Computed values

Calculations on In3Au4Y (space group No. 166) with r2SCAN meta-GGA yield a L* value of 85, a CIELAB red-green coordinate a* of 1, a b* coordinate in CIELAB colour space of -1 and a CIELAB chroma C* of 1.